Calculated properties

Calculations on Bi2PS3Sc6 in C2/m with DFT (r2SCAN) yield a lowest zone-center optical phonon frequency (negative if imaginary) of 77.20 cm⁻¹.
Calculations on GePbSn in P3m1 with DFT (r2SCAN) yield an E_form of 0.2 eV atom⁻¹.
With GAM, we obtain for CuPN2 in I-42d a computed electronic band gap of 2.2 eV.
With hybrid DFT (HSE06), we obtain for Rb2LiScCl6 in Fm-3m a volume of 26 Å³ per atom.
Calculations on AlBP2 in P3m1 ([11-20] axis strained by +2%, remaining dimensions unchanged) with DFT (r2SCAN) yield a computed lowest direct bandgap of 1.399 eV.
With DFT (r2SCAN), we obtain for MoN6Ti5 in P4/mmm an E_form of -1.7 eV atom⁻¹.
With DFT (PBEsol), we obtain for TiPdCuAu in I-4m2 (remark: without LO-TO splitting) a top zone-centre optical mode of 228 cm⁻¹.
Calculations on Cu2GaNi2Zr in Imm2 ((001) in-plane biaxial strain of -0.5%) with PET-OMat-S (machine-learned potential) (remark: without LO-TO splitting) yield a top zone-centre optical mode of 363 cm⁻¹.
Calculations on BrINbSe2 in P-1 with r²SCAN+D3(BJ) yield a volume of 28 Å³ per atom.
With DFT (r2SCAN), we obtain for Mg2CdZn3Se6 in P3m1 (remark: without LO-TO splitting) a top zone-centre optical mode of 332 cm⁻¹.
Calculations on Al3La in Pmmn with optB86b-vdW yield a computed electronic band gap of 0.0 eV.
Calculations on BaMo2O4 in Imma with PBEsol+SOC yield a max. atomic spin moment ms of 1.997 μB and a maximum on-site orbital magnetic moment (absolute value) of 0.065 μB.
With DFT (r2SCAN), we obtain for CaGe2PtSi in I4mm a density of states within about 0.2 eV of the Fermi energy of 0.310 states/eV per atom, a polarization-averaged intraband plasma energy of 5.078 eV, an ab-plane unscreened plasma frequency of 5.295 eV, a ħω_p,c of 4.614 eV, a (ρλ)_avg over directions of 15.98 10⁻¹⁶ Ω m² and a basal-plane ρλ of 15.17 10⁻¹⁶ Ω m².
Calculations on NbW3 in Fm-3m with mBEEF yield a computed electronic band gap of 0.0 eV.
With DFT (PBEsol), we obtain for Al2Ga2InP5 in Cm a compression modulus of 82 GPa.
Calculations on Al2MgZn2 in I4/mmm with vdW-DF-cx yield a computed electronic band gap of 0.0 eV.
Calculations on LiSSbSe in Pm (keeping the LiSeAsS lattice) with DFT (r2SCAN) yield a lowest zone-center optical phonon frequency (negative if imaginary) of 97.80 cm⁻¹.
Calculations on C5Ta2W3 in P-6m2 (keeping the W3Mo2C5 lattice) with optB86b-vdW yield a density of states within about 0.2 eV of the Fermi energy of 0.407 states/eV per atom.
Calculations on AgCd2CuLa2P4 in Cm with DFT (r2SCAN) yield a lowest zone-center optical phonon frequency (negative if imaginary) of 63.76 cm⁻¹.
With r²SCAN+D3(BJ), we obtain for α-Bi2O5Se in Aem2 ([001] axis strained by +1.6%, remaining dimensions unchanged) a strain energy of 1.354 meV/atom and a σ_uniaxial (tensile > 0) of 1.694 GPa.
Calculations on Ga2MgSe2Te2 in C2 with MACE-MPA-0 (machine-learned potential) yield a lowest zone-center optical phonon frequency (negative if imaginary) of 60.63 cm⁻¹.
With hybrid DFT (HSE06), we obtain for AsB2P in P-4m2 ((100) in-plane biaxial strain of +0.75%) a lowest zone-center optical phonon frequency (negative if imaginary) of 261.6 cm⁻¹.
With EAM (force field), we obtain for Ag2AuPd9 in P-3m1 a compression modulus of 175 GPa.
Calculations on In2SbTe in P4/mmm with DFT (PBEsol) yield a volume of 28 Å³ per atom.